Simulation summary

Compound & Symmetry & Method & ΔHf [eV per atom] \\
\hline
UV2 & Fd-3m & SevenNet-0 (machine-learned potential) & 0.21 \\